{"compound": "amorphous In-Ga-Zn oxide (In:Ga:Zn = 1:4:1)", "system": "Zn atom (bonded to 4 O; 2.36 Å from the defect) at interstitial H (charge -1; as a hydroxyl; nearest metals Zn at 2.4 Å, Ga at 2.4 Å, Ga at 2.4 Å, Ga at 2.5 Å and Ga at 2.7 Å)", "method": "r2SCAN meta-GGA", "remark": "not checked against measurements; a learned potential made the glass; metals trap two of the electrons, and in HSE06 such forms are almost never as stable as charge +1; includes a lasting rearrangement of the glass; without the cell's charged background, about 0.2 eV higher per unit of positive charge; with the core hole its sign may differ", "initial-state Zn 1s core-level binding energy shift relative to the Zn average in the defect-free film [eV]": 0.16, "ΔE_B(Zn 1s, initial state) with respect to the same site in the defect-free cell [eV]": -0.54}
{"compound": "Si–O bond-breaking reaction of water with Si(OSiH3)3-OH (a cluster mimicking SiO2) promoted by H2PO4⁻(aq)", "system": "3 extra explicit H2O, [etchant] = 1 M, associative pathway", "method": "PBE0-D3(BJ)/SMD//B3LYP-D4", "remark": "this method missed its lab check; in ωB97M-V/SMD it lies below a neighboring minimum, so is no barrier from that side", "free energy of the H-transfer transition state TS3 relative to the isolated reactants at 25 °C [kJ mol⁻¹]": 53.0}
{"compound": "gaseous Se(NH2)(NEtMe)", "system": "name: amido(ethylmethylamido)selenium", "method": "binary-encounter-Bethe (BEB) theory on G0W0 levels//ωB97X-D3(BJ)", "remark": "not checked against measurements", "electron impact energy at maximum σ_ion [eV]": 70}
{"compound": "HfS2-supported PtSSe layer (S-Pt-Se bottom to top) in AbC AbC registry", "system": "stacking notation starts at the bottom, capitals mark anions, common in-plane lattice imposed on the layers", "method": "optB86b-vdW", "remark": "not checked against measurements", "computed energy gap [eV]": 0.76}
{"compound": "unpassivated germanium (100) in the p(2×2) tilted-dimer structure", "system": "Cl atom (bonded to Ti; one of 3 alike) of intact adsorbed TiCl4, surface coverage 0.78 nm⁻²", "method": "HSE06 ΔSCF on r²SCAN+rVV10 geometries", "remark": "its lab check passed, but had no case like this", "binding energy E_b of the chlorine 2p3/2 level with respect to the vacuum level of the surface without adsorbates (calibrated to one measured line) [eV]": 203.04}
{"compound": "germanium diffusing through bulk iridium", "method": "r2SCAN meta-GGA", "remark": "this method missed its lab check", "sum of migration energy and any defect formation energy [eV]": 3.50}
{"compound": "SiH3Cl(ads) on Si-terminated t-MoSi2(112) (I precoverage = 5.6 nm⁻²)", "system": "cell cross-section 1.24 nm^2", "method": "rev-vdW-DF2", "remark": "the surface itself rearranges", "Bader charge on the adsorbate (net) [e]": -0.01, "ΔWF on adsorption [eV]": 0.02, "largest harmonic frequency of the adsorbed species [cm^-1]": 2194}
{"compound": "(110) facet of MgF2", "system": "ligand transfer F* + SOCl2 → Cl* + SOFCl, which hands Cl to a top Mg atom (originally bonded to 5 F), 1.58 nm^2 surface supercell", "method": "ωB97M-V//r²SCAN+rVV10", "remark": "r2SCAN+rVV10 missed its lab check on barriers; a lower path may exist", "energy barrier from the adsorbed state [eV]": 1.19, "energy of the transition state relative to the isolated reactants [eV]": 0.04, "barrier for the reverse step, starting from the adsorbed products [eV]": 0.17}
{"compound": "a-SiO2 surface with OH coverage of 4.1 nm⁻²", "system": "etch step (*O)2SiF2 + H(g) → (*O)SiHF2 + *O• (H• breaking the Si-O back bond, from the Si side; once the site has reacted with 1 HF), initial-state bond distances from one Si at the site: 1.57 and 1.58 Å to F, 1.60 and 1.61 Å to O, with the 1.61 Å bond breaking, surface cell of 1.45 nm²", "method": "r²SCAN+rVV10", "remark": "its electronic state is in doubt; one patch of a glass that a learned potential made; one site of one small amorphous model; other bonds change too; the surface is metastable, as it has a lower form", "outward dipole moment of the cell with the products adsorbed, relative to the unreacted surface [e Å]": -0.34}
{"compound": "aminated monoclinic HfO2(001) with surface densities of 3.8 bridging NH2/nm² and 3.8 bridging OH/nm²", "system": "band of the O-H stretch of hydrogen-bonded OH bonded to two Hf (3 modes per cell) at the reacting site before the step N-H* + HfCl4 → N-HfCl3* + HCl, supercell cross-section 1.1 nm²", "method": "r²SCAN+rVV10", "average length of the stretching bonds [Å]": 0.997, "bond-parallel Cartesian force constant k_∥ between the two bonded atoms [eV/Å²]": 33.4, "hydrogen-bonding distance r(H···O) [Å]": 1.71}
{"compound": "W2N", "space_group": "I41/amd", "system": "V on W's site", "method": "PBEsol on r²SCAN geometries", "remark": "not checked against measurements; the host's order may not be its lowest", "solution energy of V relative to bulk V and bulk W [eV]": -1.47}
{"compound": "NiPr2⁻ + AsH2 fragmentation channel of gas-phase AsH2(NiPr2)⁻", "method": "ωB97M-V//ωB97X-D3(BJ)", "remark": "not checked against measurements; the ion is at best metastable", "D(0 K) [eV]": 0.79}
{"compound": "bare AlN(10-10)", "system": "ordered monolayer of the alcohol C18H38O (R-OH → RO* + H*, R = octadecyl, H* on a surface anion), 4.32 molecules per nm², 2 per cell", "method": "rev-vdW-DF2", "number of gauche torsions along the tails, N_g [per cell]": 0, "average number of bonds between adsorbate and surface, N_b [per molecule]": 1, "average O–Al bond length (molecule–surface) [Å]": 1.75}
{"compound": "antipolar orthorhombic Pbca HfO2 with a titanium cation fraction of 12.5%", "system": "in-plane cell vectors of the polar phase's (111) plane scaled by +2% biaxial strain, own orientation of lowest energy, one special quasi-random Hf28Ti4O64 cell", "method": "HSE06 on r²SCAN+rVV10 geometries", "remark": "not checked against measurements", "energy relative to the polar orthorhombic Pca2_1 film [meV per formula unit]": 21.4}
{"compound": "bare In0.5Ga0.5As(110) surface", "system": "surface Ga atom (bonded to 3 As, and to Cl of the adsorbate; 0.4 Å below the adsorbate-free surface's top heavy atom) beside reacted SiCl4 (split into Cl3Si (on As) and Cl (on Ga)), surface coverage 0.69 nm⁻²", "method": "r²SCAN ΔSCF on r²SCAN+rVV10 geometries", "remark": "its lab check passed, but had no case like this; the alloy is an ordered stand-in; its calibration, in a metal, may not carry over; other products may be lower", "binding energy E_b of the gallium 2p3/2 level with respect to the vacuum level of the surface without adsorbates (calibrated to one measured line) [eV]": 1121.92}
{"compound": "Mg3CdTe4", "space_group": "P-43m", "system": "interstitial Ti, an ordered alloy", "method": "r²SCAN+rVV10 with HSE06 band edges", "remark": "a lower state may be missing; spin-orbit coupling matters here, and is left out; less sure for a partly filled d or f shell; a charge may not be stable; an unsure finite-size correction; the host's gap may be too narrow", "(3+/2+) CTL above the VBM [eV]": 0.20, "(3+/2+) CTL below the CBM [eV]": 2.56}
{"compound": "Si3H8(a) → SiH3SiHSiH3(a) + H(a) on Si-terminated Mo3Si(110) predosed to a coverage of 8.9 Cl atoms/nm²", "system": "cell cross-section 1.35 nm^2", "method": "optB88-vdW//rev-vdW-DF2", "remark": "the same calculation in rev-vdW-DF2 missed its lab check on clean surfaces' barriers; the layer rearranges into a higher form than its reference, and a lower one may exist; the saddle has no imaginary mode on a rigid slab; the barrier may be too low, as DFT didn't follow the whole path; the saddle is mainly another motion than the bond's breaking", "reverse E_a relative to isolated adsorbed products [eV]": 1.87}
{"compound": "α-GaN", "system": "defect pair of Fe at the Ga position and Be at the Ga position, charge -1, spin 5/2, about C1 symmetry, nucleus: Ga with 4 N at 1.94 to 1.96 Å, 3.24 Å from the atom with the most spin", "method": "HSE06 hybrid DFT", "C_Q(⁶⁹Ga) [MHz]": 2.47, "asymmetry of the EFG tensor": 0.58, "integrated spin magnetization in the atom's Voronoi volume [electrons]": 0.009, "integrated s spin density inside the atomic PAW sphere [electrons]": 0.002, "PAW-sphere p spin population of the atom [electrons]": 0.004, "atomic d spin population ρ_d (PAW sphere) [electrons]": 0.003}
{"compound": "Hf0.5Zr0.5O2 + 6.25 at.% La + 6.25 at.% Ta (cation basis), orthorhombic Pbca, antipolar", "system": "in-plane cell vectors of the polar phase's (001) plane scaled by +2% biaxial strain, own orientation of lowest energy, one special quasi-random Hf14Zr14La2Ta2O64 cell", "method": "HSE06 on r²SCAN+rVV10 geometries", "remark": "not checked against measurements", "computed energy gap (counting any defect levels) [eV]": 5.05}
{"compound": "the aqueous cleavage of the Si-H bond of Si(SiH3)3-H (a cluster model of silicon) by HF2⁻", "system": "1 further explicit water, etchant at 1 mol/L, associative path", "method": "ωB97M-V/SMD//B3LYP-D4", "remark": "this method missed its lab check; rough, as its top isn't a saddle; with so few waters the barrier may be far off", "Gibbs free energy barrier at 25 °C (largest rise from the reactants or any preceding minimum) [kJ mol⁻¹]": 89.4, "log10 of the Eyring rate constant per bond (s⁻¹) at 25 °C and 1 M etchant": -2.9, "log_10 of the second-order transition-state theory rate constant per bond in M⁻¹ s⁻¹ (25 °C, dilute limit)": -2.9}
{"compound": "TiN(001)/a-HfO2/TiN(001) stack", "system": "added O atom (bonded to 2 Hf at 1.95 to 2.03 Å and 1 Ti at 2.01 Å; 1.9 Å into the amorphous HfO2 from the electrode's outer plane) at interstitial O (1.9 Å into the amorphous HfO2 from the electrode's outer plane) in a stack", "method": "r²SCAN ΔSCF", "remark": "atoms' shifts narrowly missed their lab check; one small model of the interface; the stack has a lower, rebuilt form; includes a wider rearrangement of the stack; atoms move off their sites; the oxide's binding energies are probably too high", "O 1s CEBE (zero at E_F, scale calibrated to one measured line) [eV]": 530.83}
{"compound": "dissociation step *SiF2CH3 → *CH3 + *SiF2 on the (110) facet of CoSi2 terminated by both Co and Si", "method": "optB88-vdW//rev-vdW-DF2", "remark": "not checked against measurements", "reaction energy for separately adsorbed reactants and products [eV]": 0.29}
{"compound": "H-terminated Si(110) (one H per surface Si atom)", "system": "etch step F2(g) → F (on a further H) + F (on a further Si), with the surface's Si-H parted, which frees HF (the first reaction of F2 near the Si-H end group's bond of (*Si)(*SiH)2SiH), supercell cross-section 1.25 nm²", "method": "r²SCAN+rVV10", "remark": "its k-points omit Γ, so the gap may be too wide", "vacuum-aligned HOMO level of the starting slab [eV]": -5.31, "vacuum-referenced lowest unoccupied eigenvalue of the slab prior to the step [eV]": -3.23}
{"compound": "reaction MoO(acac)2(OH)* → MoO2(acac)2* + H* on Mo(321)", "system": "acac: acetylacetonate", "method": "harmonic transition-state theory on rev-vdW-DF2", "remark": "this method missed its lab check on barriers; a lower minimum than the products' lies just after the saddle", "base-10 logarithm of the per-site reverse rate constant in s⁻¹ at 300 °C and unit coverages": 3.8}